DFT results

Task: estimate the PET-MAD-S 1.6 (machine-learned potential) result for chalcopyrite cadmium silicon diarsenide (+1% biaxial strain in the (100) plane) (remark: without LO-TO splitting).
Answer: highest optical phonon frequency at Γ 377 cm-1

Q: What does HISS give for VPtNi [P6̄m2] (remark: without LO-TO splitting)?
A: The highest optical phonon frequency at Γ is 275 cm-1.

Q: What does r²SCAN give for Cd5S2Se2Te [Imm2] (remark: without LO-TO splitting)?
A: The highest optical phonon frequency at Γ is 267 cm-1.

Q: What does GGA-PBEsol give for Sn₅Ge₄Si₃ [P3m1] (remark: without LO-TO splitting)?
A: The highest optical phonon frequency at Γ is 357 cm-1.